Calculated properties

Crystal  System  Functional  Remark  Result
gas-phase dissociation MnCp(CO)2(N2) → MnCp(CO)(N2) + CO  -  r2SCAN-D4//ωB97X-D3(BJ)  not checked against measurements; the double hybrid and the other functionals disagree; a ground state's spin is unsure  dissociation energy at 0 K 2.17 eV
amorphous In-Ga oxide (In:Ga = 1:2)  O atom (bonded to 3 Ga; 3.70 Å from the defect) at interstitial H (charge -1; as a hydroxyl; nearest metals Ga at 2.4 Å, Ga at 2.6 Å, In at 2.6 Å, Ga at 2.7 Å and In at 3.0 Å)  r²SCAN  not checked against measurements; a learned potential made the glass; metals trap two of the electrons, and in HSE06 such forms are almost never as stable as charge +1; without the cell's charged background, about 0.2 eV higher per unit of positive charge; with the core hole its sign may differ  initial-state contribution to the O 1s binding energy shift from the average over O atoms in the defect-free film 0.32 eV; initial-state contribution to the O 1s binding energy shift, referenced to the same atom with no defect present 0.04 eV